{"compound": "alpha-cristobalite SiO2 (101) surface carrying 4.9 × 10¹⁴ single silanols/cm²", "system": "band of the Si-O stretch of O bonded to Hf and Si (mixed with the Hf-O stretch of O bonded to Hf and Si; one mode per cell) at the reacting site before the step O-HfI3* + H2O → O-HfI2(OH)* + HI (earlier: HfI4 binds at O-H and loses I as HI), slab model with a cell area of 1.6 nm²", "method": "rev-vdW-DF2", "remark": "not checked against measurements", "infrared band strength per cell for out-of-plane polarisation [km/mol]": 380}